## ZnBeSe2 (I-42d), temperature: 300
Boltzmann equation in r2SCAN+rVV10 results
isotropic average of the lattice thermal conductivity tensor at 300 K (Boltzmann transport, r2SCAN meta-GGA): 18.61 W/(m K)
lattice thermal conductivity along the least conductive direction at 300 K (dispersion-corrected r2SCAN): 18.2 W/(m K)
ratio of κ_L in the most conductive direction to that in the least conductive at 300 K (Boltzmann transport, r²SCAN): 1.03
mean relative phonon linewidth at 300 K (BTE, r2SCAN): 0.50 %
wave-like tunneling fraction of the lattice thermal conductivity at 300 K from the Boltzmann transport equation with r2SCAN: 0.92 %